First-principles data

## BaLaAg2Sb2 (space group P-3m1)
PET-MAD-S 1.6 (machine-learned potential) results
lowest optical phonon at the zone centre (negative if imaginary): 36.86 cm⁻¹

## Ba4Se2BrCl3 (space group Cm)
DFT-PBEsol results
lowest optical phonon at the zone centre (negative if imaginary): 47.32 cm⁻¹
mean electronic relative permittivity: 4.002
long-wavelength refractive index (mean over directions): 2.001

## KBrCl2 (space group R-3m), using the RbBrCl2 cell parameters
DFT (LDA) results
lowest optical phonon at the zone centre (negative if imaginary): 57.75 cm⁻¹
mean electronic relative permittivity: 3.609
long-wavelength refractive index (mean over directions): 1.900
birefringence (extraordinary less ordinary index): 0.640

## LaThN2I (space group P21/m), at 2 GPa
DFT-r2SCAN results
lowest optical phonon at the zone centre (negative if imaginary): 42.75 cm⁻¹

## InAl5P6 (space group R3), using the InGa5P6 cell parameters
GFN1-xTB (tight binding) results
lowest optical phonon at the zone centre (negative if imaginary): 76.08 cm⁻¹

## AuCu2SbS4 (space group I-42m), uniaxial [001] strain of +2%
PET-MAD-S 1.6 (machine-learned potential) results
lowest optical phonon at the zone centre (negative if imaginary): -31.37 cm⁻¹

## YCuOTe (space group P4/nmm)
DFT-PBEsol results
lowest optical phonon at the zone centre (negative if imaginary): 59.71 cm⁻¹
mean electronic relative permittivity: 9.592
mean lattice thermal conductivity at 300 K: 1.749 W/(m K)
lattice thermal conductivity across the c axis at 300 K: 2.186 W/(m K)
lattice thermal conductivity along the c axis at 300 K: 0.874 W/(m K)
mean lattice thermal conductivity at 300 K with a single isotope of each element: 1.754 W/(m K)

## YSc2InN (space group P4/mmm), under uniaxial strain of +1.5% in the [110] direction, other dimensions fixed
PET-OMAD-S (machine-learned potential) results
lowest optical phonon at the zone centre (negative if imaginary): 109.5 cm⁻¹

## NbTiGe (space group I4/mmm)
DFT-PBEsol results
lowest optical phonon at the zone centre (negative if imaginary): 108.2 cm⁻¹

## Al3PAs2 (space group P63mc), uniaxial [1-100] strain of -3%
DFT-r2SCAN results
lowest optical phonon at the zone centre (negative if imaginary): 47.15 cm⁻¹
mean lattice thermal conductivity at 300 K: 53.84 W/(m K)
lattice thermal conductivity across the c axis at 300 K: 61.15 W/(m K)
lattice thermal conductivity along the c axis at 300 K: 39.22 W/(m K)
mean lattice thermal conductivity at 300 K with a single isotope of each element: 53.84 W/(m K)

## InGa2P2As (space group I-4m2)
DFT-PBEsol results
lowest optical phonon at the zone centre (negative if imaginary): 69.79 cm⁻¹

## Cd4Zn3S6Se (space group R3m), +0.5% (0001) biaxial strain
DFT-PBEsol results
lowest optical phonon at the zone centre (negative if imaginary): 24.63 cm⁻¹